Calculated properties

- HgSnBi$_{2}$ (space group Fm$\bar{3}$m), (110) facet, thickness t = 10.8 Å: r2SCAN+SOC (remark: doubtful: it includes the strain energy of another functional's geometry) surface energy γ 0.2 J/m²
- Rb$_{4}$OBr$_{2}$ (space group I4/mmm), (100) facet, thickness t = 8.1 Å: MACE-MPA-0 (machine-learned potential) surface energy γ 0.2 J/m²
- Ta$_{2}$Ru$_{5}$As (space group Pbam): PET-MAD-S 1.6 (machine-learned potential) bulk modulus B 227 GPa
- Hf$_{8}$C$_{4}$N (space group R$\bar{3}$m), Bi-for-Hf substitution (3-fold site), site fraction 1/16: AM05 density of states within about 0.4 eV of the Fermi energy 0.416 states/eV per atom
- lead orthogermanate (space group Pmc2$_{1}$): PBEsol formation energy from the elements -1.1 eV per atom
- Ti$_{5}$TaAl$_{2}$C$_{4}$ (space group P$\bar{3}$m1), neutral vacancy on the Ta sublattice, 48 atoms/cell: LDA density of states within about 0.4 eV of the Fermi energy 0.306 states/eV per atom
- SnGe$_{4}$Si$_{9}$ (space group R3m): GFN1-xTB (tight binding) density of states within about 0.4 eV of the Fermi energy 0.116 states/eV per atom
- OsHCl$_{6}$ (space group C2/m), Tc-for-Os substitution, site fraction 1/4: r2SCAN+rVV10 total spin moment m$_{s}$ of the cell 1 μB, largest single-site spin moment (m$_{max}$) 1.660 μB
- Zn2AlNO2 (space group Cmc21), (100) surface, 4.7 Å film: r2SCAN surface energy γ 1.0 J/m²
- Sc$_{4}$FeTe (space group C2/c), (001) facet, thickness t = 5.1 Å: PBEsol surface energy γ 1.2 J/m²
- CaYRhGa (space group Amm2), (010) facet, thickness t = 6.0 Å: BEEF-vdW workfunction 3.6 eV
- Ca$_{4}$SO$_{3}$Cl$_{4}$ (space group C2): HSE06+D3 V/N 22 Å^3/atom
- ZrFeCo$_{4}$ (space group F$\bar{4}$3m), Al-for-Fe substitution, site fraction 1/4: r2SCAN lattice parameter along the a axis 6.753 Å, average nearest-neighbor distance at the 16-coordinate dopant site 2.836 Å, volume change per atom 0.729 %
- Ga2Al2As3Sb (space group Cm), Te substituting for Sb (site 2 of 2), 1 in 6: r2SCAN calculated energy separation between the highest filled and lowest empty states 0.000 eV
- MgAgP (space group F$\bar{4}$3m): HSE06 V/N 19 Å^3/atom
- CdHgZnS$_{3}$ (space group P1), neutral vacancy on the S sublattice (site 2 of 4), 24 atoms/cell: HSE06@PBE calculated max. energy gap near E$_{F}$ 1.988 eV, calculated energy separation between the highest filled and lowest empty states 1.988 eV
- ordered Ba$_{0.8}$Ca$_{0.2}$Te (space group R$\bar{3}$m), (11$\bar{2}$0) facet, thickness t = 9.6 Å: HSE06 electron affinity χ 2.2 eV
- SrMg2Pt (space group R3m), (11-20) surface, 11.5 Å film: HSE06 calculated electronic band gap 0.0 eV
- ZrRuFeSn (space group P$\bar{4}$3m): r2SCAN V/N 16 Å^3/atom
- NiCuAl$_{2}$ (space group Fm$\bar{3}$m), (110) facet, thickness t = 6.2 Å: r2SCAN workfunction 4.8 eV
- ruthenium monoboride (space group I4$_{1}$md), (110) facet, thickness t = 4.0 Å: r2SCAN surface energy γ 3.2 J/m²
- ordered AlP$_{0.5}$As$_{0.5}$ (space group R$\bar{3}$m), (11$\bar{2}$0) facet, thickness t = 5.4 Å: PBEsol density of states within about 0.2 eV of the Fermi energy 0.341 states/eV per atom
- Pd$_{4}$Au$_{3}$Sn (space group I4/mmm), (100) facet, thickness t = 8.4 Å: HSE12s calculated electronic band gap 0.0 eV
- Sr$_{3}$Si$_{5}$ (space group P31m), neutral vacancy on the Si sublattice (8-fold site), 48 atoms/cell: r2SCAN+SOC density of states within about 0.4 eV of the Fermi energy 0.286 states/eV per atom
- TiFe$_{3}$Al$_{2}$ (space group P4/mmm), (110) facet, thickness t = 12.2 Å: r2SCAN (remark: doubtful: it includes the strain energy of another functional's geometry) surface energy γ 2.0 J/m²
- CaV$_{2}$O$_{4}$ (space group I4$_{1}$/amd), Ti-for-vanadium substitution, site fraction 1/8: r2SCAN total spin moment m$_{s}$ of the cell 1.013 μB, largest single-site spin moment (m$_{max}$) 1.956 μB
- Cs$_{4}$CaF$_{5}$ (space group I4/m), (001) facet, thickness t = 9.0 Å: PBEsol workfunction 1.8 eV
- PbBiSbO$_{6}$ (space group P312): AM05 E$_{mix}$ (ref. PbSb$_{2}$O$_{6}$ and PbBi$_{2}$O$_{6}$, both P$\bar{3}$1m) 4.266 meV/atom
- Pb$_{6}$Sn$_{2}$Se$_{3}$Te$_{5}$ (space group Amm2), neutral vacancy on the Te sublattice (site 4 of 4), pure-element reservoirs, 32-atom supercell: HSE06 (remark: doubtful: it includes the strain energy of another functional's geometry) E$_{form}$ 2.2 eV
- Ni$_{3}$PdCu (space group Cmcm): HSE06 density of states within about 0.4 eV of the Fermi energy 0.288 states/eV per atom, spin polarization around the Fermi energy -20.29 %, largest single-site spin moment (m$_{max}$) 1.003 μB
- HfTaSSe$_{3}$ (space group Pm), sheet, 2L: TM density of states within about 0.2 eV of the Fermi energy 0.363 states/eV per atom
- NiAu$_{2}$Zn$_{3}$ (space group P4/mmm), (110) facet, thickness t = 8.5 Å: PBEsol workfunction 4.9 eV